Relaxed structures from a DFT study of RuCp2 adsorbed on α-cristobalite SiO2(101) with 4.9 Cl per nm²

They can include metastable forms and reference structures, such as a clean host or a free molecule. Learned potentials proposed many of the starting structures, and made any amorphous part.

A slab (C10Cl8H18O56RuSi32), relaxed in r2SCAN+rVV10 with the first 40 atoms held:
125
Lattice="12.8567 0 0 -2.0524 12.6918 0 0 0 30" pbc="T T F"
H 7.08 2.814 5
H 3.353 5.987 5
H -0.375 9.16 5
H 8.755 12.333 5
H 1.73 0.184 5.474
H 10.859 3.357 5.474
H 7.132 6.53 5.474
H 3.405 9.703 5.474
O 5.86 1.102 6.332
O 2.133 4.275 6.332
O 11.262 7.448 6.332
O 7.535 10.621 6.332
Si 6.589 2.542 6.355
Si 2.862 5.715 6.355
Si -0.866 8.888 6.355
Si 8.264 12.061 6.355
Si 2.254 0.294 6.843
O 9.267 0.518 6.773
Si 11.383 3.467 6.843
O 5.539 3.691 6.773
Si 7.656 6.64 6.843
O 1.812 6.864 6.773
Si 3.929 9.813 6.843
O 10.941 10.037 6.773
O 0 2.816 6.898
O 9.129 5.989 6.898
O 5.402 9.162 6.898
O 1.675 12.335 6.898
Si 5.232 0.017 7.345
O 2.383 1.84 7.29
Si 1.505 3.19 7.345
O 11.512 5.013 7.29
Si 10.634 6.363 7.345
O 7.785 8.186 7.29
Si 6.907 9.536 7.345
O 4.058 11.358 7.29
O 7.806 2.577 7.414
O 4.078 5.75 7.414
O 0.351 8.923 7.414
O 9.48 12.096 7.414
Si 9.105 1.718 7.845
Si 5.376 4.892 7.841
Si 1.648 8.064 7.841
Si 10.778 11.238 7.844
O 10.406 2.675 7.865
O 6.679 5.847 7.866
O 2.953 9.019 7.866
O -0.773 12.19 7.865
O 5.258 0.643 8.835
O 1.543 3.839 8.828
O 10.667 6.986 8.835
O 6.941 10.162 8.836
O 8.919 1.111 9.328
O 5.175 4.285 9.32
O 1.445 7.46 9.321
O 10.573 10.643 9.329
Si 4.763 0.38 10.348
O 0.314 2.097 10.298
Si 1.034 3.544 10.331
Si 10.171 6.727 10.346
Si 6.445 9.904 10.349
O 9.433 5.294 10.398
O 5.717 8.465 10.394
O 1.995 11.626 10.395
O 11.048 0.62 10.835
Si 9.572 1.272 10.8
O 3.715 1.524 10.784
O 7.309 3.783 10.799
Si 5.834 4.441 10.787
O -0.018 4.68 10.793
O 3.589 6.961 10.785
Si 2.109 7.608 10.786
O 9.131 7.886 10.765
O -0.145 10.137 10.793
Si -1.619 10.799 10.795
O 5.401 11.056 10.778
O 9.71 2.829 11.202
O 5.984 5.996 11.196
O 2.246 9.161 11.208
O -1.47 12.35 11.213
Si 12.548 0.997 11.304
Si 8.792 4.144 11.325
Si 5.07 7.315 11.316
Si 1.339 10.485 11.323
O 6.017 0.457 11.36
O 2.273 3.597 11.365
O 11.425 6.789 11.36
O 7.695 9.969 11.37
O 8.61 0.508 11.842
Si 3.562 2.747 11.832
O 4.877 3.679 11.831
Si -0.16 5.913 11.831
O 1.169 6.824 11.83
Si 8.976 9.096 11.826
O 10.293 10.021 11.845
Si 5.238 12.277 11.826
Cl -0.277 1.746 13.172
Cl 4.988 7.918 13.246
Cl 1.258 11.097 13.25
Cl 8.717 4.741 13.256
H 8.066 11.501 13.521
Cl 3.319 2.072 13.715
Cl -0.445 5.274 13.721
Cl 8.695 8.381 13.689
Cl 4.949 11.587 13.698
C 8.51 11.977 14.382
H 9.127 0.951 14.81
H 10.361 10.769 14.751
C 9.721 11.59 15.035
C 10.032 0.421 15.067
H 6.234 9.285 15.652
C 10.915 0.736 16.145
C 9.937 12.487 16.125
Ru 8.058 11.42 16.431
C 6.644 9.771 16.524
H 10.793 1.545 16.849
H 10.77 12.461 16.811
H 8.494 8.577 16.943
H 5.18 11.418 16.928
C 7.843 9.397 17.205
C 6.088 10.902 17.197
C 8.029 10.298 18.299
C 6.944 11.228 18.293
H 8.843 10.277 19.006
H 6.796 12.033 18.996

A slab (C10Cl8H18O56RuSi32), relaxed in r2SCAN+rVV10 with the first 40 atoms held:
125
Lattice="12.8567 0 0 -2.0524 12.6918 0 0 0 30" pbc="T T F"
H 7.08 2.814 5
H 3.353 5.987 5
H -0.375 9.16 5
H 8.755 12.333 5
H 1.73 0.184 5.474
H 10.859 3.357 5.474
H 7.132 6.53 5.474
H 3.405 9.703 5.474
O 5.86 1.102 6.332
O 2.133 4.275 6.332
O 11.262 7.448 6.332
O 7.535 10.621 6.332
Si 6.589 2.542 6.355
Si 2.862 5.715 6.355
Si -0.866 8.888 6.355
Si 8.264 12.061 6.355
Si 2.254 0.294 6.843
O 9.267 0.518 6.773
Si 11.383 3.467 6.843
O 5.539 3.691 6.773
Si 7.656 6.64 6.843
O 1.812 6.864 6.773
Si 3.929 9.813 6.843
O 10.941 10.037 6.773
O 0 2.816 6.898
O 9.129 5.989 6.898
O 5.402 9.162 6.898
O 1.675 12.335 6.898
Si 5.232 0.017 7.345
O 2.383 1.84 7.29
Si 1.505 3.19 7.345
O 11.512 5.013 7.29
Si 10.634 6.363 7.345
O 7.785 8.186 7.29
Si 6.907 9.536 7.345
O 4.058 11.358 7.29
O 7.806 2.577 7.414
O 4.078 5.75 7.414
O 0.351 8.923 7.414
O 9.48 12.096 7.414
Si 9.104 1.718 7.843
Si 5.376 4.891 7.843
Si 1.648 8.064 7.841
Si 10.778 11.238 7.843
O 10.407 2.674 7.866
O 6.68 5.846 7.865
O 2.952 9.019 7.866
O -0.775 12.193 7.865
O 5.267 0.636 8.837
O 1.542 3.814 8.838
O 10.661 6.988 8.836
O 6.949 10.189 8.825
O 8.905 1.114 9.324
O 5.175 4.293 9.326
O 1.444 7.455 9.32
O 10.581 10.632 9.324
O 5.728 8.449 10.299
Si 6.443 9.898 10.329
Si 4.771 0.388 10.352
O 0.32 2.121 10.398
Si 1.054 3.558 10.355
O 9.465 5.284 10.411
Si 10.181 6.729 10.353
O 1.973 11.65 10.409
O 11.049 0.615 10.791
Si 9.57 1.262 10.79
O 3.741 1.556 10.766
O 7.318 3.796 10.787
Si 5.841 4.45 10.791
O 0.01 4.713 10.783
O 3.596 6.96 10.773
Si 2.121 7.617 10.778
O 9.131 7.872 10.791
O -0.142 10.127 10.803
Si -1.615 10.789 10.79
O 5.389 11.029 10.79
O 9.706 2.815 11.211
O 5.99 6.006 11.2
O 2.267 9.174 11.176
O -1.464 12.344 11.198
Si 12.532 0.972 11.323
Si 8.8 4.14 11.328
Si 5.085 7.336 11.271
Si 1.344 10.485 11.325
O 6.026 0.443 11.365
O 2.301 3.627 11.377
O 11.444 6.813 11.356
O 7.683 9.949 11.361
O 8.627 0.479 11.833
Si 3.581 2.757 11.842
O 4.9 3.685 11.847
Si -0.143 5.937 11.827
O 1.185 6.851 11.843
Si 8.969 9.099 11.833
O 10.284 10.029 11.838
Si 5.246 12.26 11.834
Cl 5.032 8.046 13.158
Cl 12.456 1.577 13.251
Cl 8.707 4.744 13.257
Cl 1.282 11.051 13.265
Cl 3.312 2.021 13.693
Cl -0.442 5.261 13.702
Cl 8.697 8.424 13.714
Cl 4.969 11.601 13.719
H 2.884 5.865 13.868
H 5.503 5.366 14.344
C 3.297 5.398 14.75
C 4.68 5.136 15.003
H 3.258 9.119 15.412
C 2.549 4.928 15.873
H 1.477 4.978 15.986
H 5.854 8.619 15.974
C 4.784 4.506 16.28
C 3.636 8.644 16.305
Ru 3.914 6.493 16.524
C 5.009 8.378 16.601
H 5.697 4.179 16.752
C 3.467 4.378 16.818
C 2.85 8.178 17.403
H 1.775 8.239 17.482
H 3.211 3.942 17.771
C 5.07 7.747 17.881
H 5.967 7.427 18.388
C 3.736 7.624 18.377
H 3.447 7.192 19.323

A slab (C10Cl8H18O56RuSi32), relaxed in r2SCAN+rVV10 with the first 40 atoms held:
125
Lattice="12.8567 0 0 -2.0524 12.6918 0 0 0 30" pbc="T T F"
H 7.08 2.814 5
H 3.353 5.987 5
H -0.375 9.16 5
H 8.755 12.333 5
H 1.73 0.184 5.474
H 10.859 3.357 5.474
H 7.132 6.53 5.474
H 3.405 9.703 5.474
O 5.86 1.102 6.332
O 2.133 4.275 6.332
O 11.262 7.448 6.332
O 7.535 10.621 6.332
Si 6.589 2.542 6.355
Si 2.862 5.715 6.355
Si -0.866 8.888 6.355
Si 8.264 12.061 6.355
Si 2.254 0.294 6.843
O 9.267 0.518 6.773
Si 11.383 3.467 6.843
O 5.539 3.691 6.773
Si 7.656 6.64 6.843
O 1.812 6.864 6.773
Si 3.929 9.813 6.843
O 10.941 10.037 6.773
O 0 2.816 6.898
O 9.129 5.989 6.898
O 5.402 9.162 6.898
O 1.675 12.335 6.898
Si 5.232 0.017 7.345
O 2.383 1.84 7.29
Si 1.505 3.19 7.345
O 11.512 5.013 7.29
Si 10.634 6.363 7.345
O 7.785 8.186 7.29
Si 6.907 9.536 7.345
O 4.058 11.358 7.29
O 7.806 2.577 7.414
O 4.078 5.75 7.414
O 0.351 8.923 7.414
O 9.48 12.096 7.414
Si 9.104 1.718 7.843
Si 5.376 4.892 7.843
Si 1.648 8.064 7.841
Si 10.778 11.238 7.843
O 10.407 2.674 7.866
O 6.68 5.846 7.865
O 2.952 9.019 7.866
O -0.775 12.193 7.865
O 5.27 0.636 8.836
O 1.541 3.813 8.838
O 10.663 6.986 8.837
O 6.948 10.188 8.826
O 8.905 1.113 9.323
O 5.176 4.295 9.327
O 1.445 7.454 9.32
O 10.581 10.631 9.323
Si 4.771 0.384 10.349
O 5.732 8.442 10.297
Si 6.444 9.893 10.329
O 0.321 2.118 10.397
Si 1.055 3.555 10.355
O 9.467 5.28 10.409
Si 10.183 6.724 10.354
O 1.974 11.645 10.401
O 11.049 0.612 10.79
Si 9.569 1.259 10.789
O 3.738 1.55 10.762
O 7.319 3.796 10.788
Si 5.84 4.447 10.793
O 0.011 4.709 10.787
O 3.597 6.959 10.774
Si 2.122 7.616 10.778
O 9.133 7.867 10.794
O -0.142 10.125 10.802
Si -1.615 10.787 10.79
O 5.388 11.021 10.795
O 9.705 2.811 11.213
O 5.986 6.002 11.211
O 2.267 9.173 11.176
O -1.464 12.342 11.199
Si 12.531 0.97 11.322
Si 8.801 4.137 11.328
Si 5.086 7.335 11.274
Si 1.345 10.484 11.321
O 6.025 0.436 11.365
O 2.302 3.622 11.377
O 11.444 6.806 11.36
O 7.684 9.944 11.361
O 8.627 0.474 11.83
Si 3.581 2.749 11.84
O 4.901 3.674 11.845
Si -0.14 5.934 11.831
O 1.186 6.85 11.843
Si 8.971 9.094 11.834
O 10.285 10.025 11.838
Si 5.246 12.255 11.834
Cl 12.453 1.576 13.25
Cl 5.033 8.057 13.156
Cl 8.712 4.744 13.257
Cl 1.285 11.056 13.26
Cl 3.31 2.004 13.687
Cl -0.429 5.261 13.709
Cl 8.698 8.422 13.716
Cl 4.971 11.604 13.723
H 2.952 5.884 13.881
H 5.583 5.338 14.241
C 3.391 5.371 14.724
C 4.779 5.083 14.915
H 3.401 9.052 15.575
C 2.677 4.855 15.849
H 1.611 4.909 16
H 6.017 8.504 15.979
C 4.92 4.39 16.155
C 3.819 8.532 16.424
Ru 4.086 6.371 16.526
H 5.846 4.031 16.577
C 5.202 8.241 16.637
C 3.622 4.25 16.733
C 3.084 8.02 17.538
H 3.394 3.769 17.672
H 2.016 8.085 17.675
C 5.321 7.549 17.881
H 6.239 7.197 18.325
C 4.012 7.413 18.438
H 3.768 6.938 19.375

A slab (C10Cl8H18O56RuSi32), relaxed in r2SCAN+rVV10 with the first 40 atoms held:
125
Lattice="12.8567 0 0 -2.0524 12.6918 0 0 0 30" pbc="T T F"
H 7.08 2.814 5
H 3.353 5.987 5
H -0.375 9.16 5
H 8.755 12.333 5
H 1.73 0.184 5.474
H 10.859 3.357 5.474
H 7.132 6.53 5.474
H 3.405 9.703 5.474
O 5.86 1.102 6.332
O 2.133 4.275 6.332
O 11.262 7.448 6.332
O 7.535 10.621 6.332
Si 6.589 2.542 6.355
Si 2.862 5.715 6.355
Si -0.866 8.888 6.355
Si 8.264 12.061 6.355
Si 2.254 0.294 6.843
O 9.267 0.518 6.773
Si 11.383 3.467 6.843
O 5.539 3.691 6.773
Si 7.656 6.64 6.843
O 1.812 6.864 6.773
Si 3.929 9.813 6.843
O 10.941 10.037 6.773
O 0 2.816 6.898
O 9.129 5.989 6.898
O 5.402 9.162 6.898
O 1.675 12.335 6.898
Si 5.232 0.017 7.345
O 2.383 1.84 7.29
Si 1.505 3.19 7.345
O 11.512 5.013 7.29
Si 10.634 6.363 7.345
O 7.785 8.186 7.29
Si 6.907 9.536 7.345
O 4.058 11.358 7.29
O 7.806 2.577 7.414
O 4.078 5.75 7.414
O 0.351 8.923 7.414
O 9.48 12.096 7.414
Si 9.104 1.718 7.843
Si 5.376 4.892 7.844
Si 1.648 8.064 7.841
Si 10.778 11.238 7.843
O 10.407 2.674 7.866
O 6.68 5.846 7.865
O 2.952 9.019 7.866
O -0.775 12.193 7.865
O 5.27 0.636 8.836
O 1.54 3.814 8.838
O 10.662 6.987 8.837
O 6.945 10.186 8.827
O 8.905 1.113 9.323
O 5.175 4.296 9.328
O 1.443 7.453 9.32
O 10.581 10.632 9.324
Si 4.771 0.381 10.348
O 5.734 8.44 10.304
Si 6.444 9.891 10.332
O 0.322 2.116 10.396
Si 1.055 3.553 10.355
O 9.469 5.278 10.408
Si 10.183 6.724 10.354
O 1.977 11.64 10.398
O 11.049 0.613 10.789
Si 9.569 1.258 10.789
O 3.735 1.544 10.762
O 7.319 3.796 10.786
Si 5.839 4.444 10.794
O 0.011 4.705 10.789
O 3.596 6.958 10.772
Si 2.121 7.614 10.778
O 9.133 7.865 10.796
O -0.142 10.125 10.802
Si -1.615 10.786 10.791
O 5.387 11.019 10.798
O 9.704 2.81 11.214
O 5.982 5.998 11.218
O 2.265 9.169 11.178
O -1.466 12.34 11.201
Si 12.531 0.969 11.323
Si 8.801 4.137 11.327
Si 5.083 7.332 11.278
Si 1.345 10.483 11.321
O 6.024 0.435 11.365
O 2.304 3.621 11.375
O 11.445 6.805 11.358
O 7.686 9.945 11.361
O 8.627 0.472 11.83
Si 3.58 2.744 11.839
O 4.902 3.665 11.844
Si -0.141 5.931 11.831
O 1.187 6.846 11.843
Si 8.971 9.094 11.835
O 10.287 10.023 11.838
Si 5.245 12.254 11.835
Cl 12.452 1.578 13.249
Cl 5.022 8.053 13.162
Cl 8.711 4.746 13.255
Cl 1.286 11.057 13.259
Cl 3.301 2 13.685
Cl -0.433 5.261 13.71
Cl 8.695 8.424 13.717
Cl 4.971 11.605 13.725
H 2.902 5.908 13.91
H 5.527 5.308 14.223
C 3.343 5.374 14.738
C 4.728 5.056 14.904
H 3.426 9.037 15.661
C 2.635 4.854 15.865
H 1.572 4.927 16.034
H 6.041 8.436 15.987
C 4.873 4.338 16.129
H 5.796 3.952 16.531
Ru 4.087 6.329 16.546
C 3.856 8.495 16.49
C 3.58 4.214 16.724
C 5.239 8.176 16.661
C 3.142 7.976 17.613
H 3.356 3.722 17.658
H 2.079 8.057 17.78
C 5.377 7.46 17.89
H 6.3 7.085 18.303
C 4.082 7.337 18.478
H 3.853 6.85 19.413

A slab (C10Cl8H18O56RuSi32), relaxed in r2SCAN+rVV10 with the first 40 atoms held:
125
Lattice="12.8567 0 0 -2.0524 12.6918 0 0 0 30" pbc="T T F"
H 7.08 2.814 5
H 3.353 5.987 5
H -0.375 9.16 5
H 8.755 12.333 5
H 1.73 0.184 5.474
H 10.859 3.357 5.474
H 7.132 6.53 5.474
H 3.405 9.703 5.474
O 5.86 1.102 6.332
O 2.133 4.275 6.332
O 11.262 7.448 6.332
O 7.535 10.621 6.332
Si 6.589 2.542 6.355
Si 2.862 5.715 6.355
Si -0.866 8.888 6.355
Si 8.264 12.061 6.355
Si 2.254 0.294 6.843
O 9.267 0.518 6.773
Si 11.383 3.467 6.843
O 5.539 3.691 6.773
Si 7.656 6.64 6.843
O 1.812 6.864 6.773
Si 3.929 9.813 6.843
O 10.941 10.037 6.773
O 0 2.816 6.898
O 9.129 5.989 6.898
O 5.402 9.162 6.898
O 1.675 12.335 6.898
Si 5.232 0.017 7.345
O 2.383 1.84 7.29
Si 1.505 3.19 7.345
O 11.512 5.013 7.29
Si 10.634 6.363 7.345
O 7.785 8.186 7.29
Si 6.907 9.536 7.345
O 4.058 11.358 7.29
O 7.806 2.577 7.414
O 4.078 5.75 7.414
O 0.351 8.923 7.414
O 9.48 12.096 7.414
Si 9.104 1.718 7.842
Si 5.376 4.892 7.841
Si 1.649 8.064 7.843
Si 10.778 11.238 7.842
O 10.407 2.674 7.865
O 6.679 5.847 7.865
O 2.952 9.02 7.865
O -0.775 12.193 7.865
O 5.262 0.642 8.836
O 1.538 3.818 8.834
O 10.665 6.998 8.831
O 6.942 10.167 8.834
O 8.907 1.112 9.323
O 5.18 4.284 9.321
O 1.453 7.46 9.325
O 10.582 10.633 9.323
Si 1.04 3.577 10.349
Si 10.168 6.749 10.345
Si 6.438 9.919 10.346
Si 4.766 0.402 10.352
O 0.308 2.141 10.406
O 9.436 5.312 10.389
O 5.694 8.487 10.383
O 1.974 11.661 10.411
O 11.046 0.62 10.798
Si 9.572 1.283 10.786
O 3.733 1.568 10.773
O 7.321 3.794 10.799
Si 5.849 4.457 10.782
O 0.001 4.738 10.764
O 3.586 6.962 10.808
Si 2.113 7.626 10.791
O 9.127 7.906 10.771
O -0.141 10.137 10.805
Si -1.614 10.801 10.789
O 5.404 11.083 10.771
O 9.726 2.841 11.175
O 5.999 6.017 11.169
O 2.264 9.184 11.185
O -1.46 12.359 11.184
Si 12.529 0.981 11.325
Si 8.808 4.156 11.318
Si 5.075 7.329 11.314
Si 1.344 10.498 11.329
O 6.018 0.47 11.37
O 2.293 3.651 11.367
O 11.421 6.822 11.359
O 7.682 9.977 11.373
O 8.618 0.531 11.843
Si 3.573 2.784 11.828
O 4.893 3.709 11.842
Si -0.163 5.948 11.827
O 1.16 6.87 11.848
Si 8.97 9.118 11.83
O 10.284 10.05 11.841
Si 5.248 12.296 11.83
Cl 8.748 4.75 13.247
Cl 5.031 7.919 13.244
Cl 12.458 1.569 13.258
Cl 1.277 11.082 13.264
Cl 3.294 2.094 13.7
Cl -0.464 5.245 13.687
Cl 8.707 8.421 13.704
Cl 4.974 11.601 13.701
H 5.787 4.267 14.21
H 2.587 5.993 14.202
C 5.872 4.441 15.271
C 2.612 6.005 15.282
H 6.745 6.5 15.384
H 1.785 3.996 15.825
H 3.435 8.035 15.751
C 6.377 5.623 15.894
C 2.184 4.948 16.143
C 3.061 7.086 16.101
H 5.091 2.537 16.153
C 5.5 3.524 16.301
Ru 4.299 5.332 16.481
C 6.314 5.438 17.309
C 2.37 5.375 17.493
C 2.913 6.696 17.467
C 5.771 4.14 17.56
H 6.625 6.15 18.057
H 3.162 7.297 18.328
H 2.138 4.802 18.377
H 5.601 3.701 18.531

A slab (C10Cl8H18O56RuSi32), relaxed in r2SCAN+rVV10 with the first 40 atoms held:
125
Lattice="12.8567 0 0 -2.0524 12.6918 0 0 0 30" pbc="T T F"
H 7.08 2.814 5
H 3.353 5.987 5
H -0.375 9.16 5
H 8.755 12.333 5
H 1.73 0.184 5.474
H 10.859 3.357 5.474
H 7.132 6.53 5.474
H 3.405 9.703 5.474
O 5.86 1.102 6.332
O 2.133 4.275 6.332
O 11.262 7.448 6.332
O 7.535 10.621 6.332
Si 6.589 2.542 6.355
Si 2.862 5.715 6.355
Si -0.866 8.888 6.355
Si 8.264 12.061 6.355
Si 2.254 0.294 6.843
O 9.267 0.518 6.773
Si 11.383 3.467 6.843
O 5.539 3.691 6.773
Si 7.656 6.64 6.843
O 1.812 6.864 6.773
Si 3.929 9.813 6.843
O 10.941 10.037 6.773
O 0 2.816 6.898
O 9.129 5.989 6.898
O 5.402 9.162 6.898
O 1.675 12.335 6.898
Si 5.232 0.017 7.345
O 2.383 1.84 7.29
Si 1.505 3.19 7.345
O 11.512 5.013 7.29
Si 10.634 6.363 7.345
O 7.785 8.186 7.29
Si 6.907 9.536 7.345
O 4.058 11.358 7.29
O 7.806 2.577 7.414
O 4.078 5.75 7.414
O 0.351 8.923 7.414
O 9.48 12.096 7.414
Si 9.103 1.718 7.841
Si 5.376 4.891 7.843
Si 1.649 8.064 7.842
Si 10.778 11.237 7.843
O 10.408 2.673 7.866
O 6.679 5.847 7.865
O 2.953 9.02 7.865
O -0.775 12.193 7.865
O 5.266 0.642 8.837
O 1.541 3.828 8.831
O 10.674 6.993 8.833
O 6.942 10.163 8.835
O 8.899 1.114 9.321
O 5.178 4.285 9.323
O 1.45 7.459 9.323
O 10.58 10.633 9.324
Si 1.052 3.553 10.343
Si 10.179 6.725 10.344
Si 6.454 9.898 10.35
Si 4.781 0.378 10.353
O 0.335 2.107 10.361
O 9.452 5.284 10.374
O 5.725 8.459 10.387
O 2.003 11.629 10.395
O 11.053 0.615 10.764
Si 9.577 1.27 10.779
O 3.735 1.525 10.792
O 7.324 3.784 10.786
Si 5.848 4.439 10.786
O 0 4.691 10.792
O 3.596 6.958 10.786
Si 2.119 7.611 10.786
O 9.135 7.876 10.775
O -0.133 10.133 10.789
Si -1.61 10.787 10.789
O 5.41 11.048 10.788
O 9.721 2.823 11.196
O 5.993 5.994 11.195
O 2.261 9.165 11.201
O -1.466 12.342 11.201
Si 12.534 0.975 11.298
Si 8.807 4.145 11.313
Si 5.079 7.314 11.316
Si 1.35 10.486 11.322
O 6.036 0.447 11.367
O 2.304 3.619 11.359
O 11.43 6.788 11.363
O 7.706 9.964 11.367
O 8.638 0.5 11.837
Si 3.58 2.753 11.834
O 4.903 3.671 11.839
Si -0.15 5.921 11.834
O 1.175 6.838 11.835
Si 8.982 9.091 11.831
O 10.301 10.017 11.841
Si 5.262 12.272 11.834
Cl 12.438 1.613 13.211
Cl 8.737 4.766 13.232
Cl 5.003 7.925 13.242
Cl 1.27 11.095 13.248
Cl 3.295 2.081 13.713
Cl -0.427 5.256 13.716
Cl 8.706 8.394 13.699
Cl 4.999 11.595 13.714
H 9.008 1.646 14.23
H 9.259 11.542 14.278
C 9.159 1.788 15.29
H 10.968 3.106 15.372
C 9.307 11.611 15.355
H 0.321 0.182 15.699
C 10.202 2.555 15.895
H 7.546 10.397 16.017
C 10.294 12.319 16.107
H 7.48 0.62 16.2
C 8.351 1.241 16.333
C 8.4 11.004 16.277
Ru 10.38 0.474 16.522
C 10.041 2.478 17.313
C 9.996 12.152 17.493
C 8.897 1.666 17.583
C 8.826 11.339 17.599
H 10.669 2.954 18.049
H 10.56 12.562 18.317
H 8.349 11.029 18.516
H 8.511 1.42 18.56
